Calculated properties

TlNaCu$_{2}$Se$_{2}$ (P-3m1)
functional: DFT-PBEsol
energy of formation: -0.41 eV/atom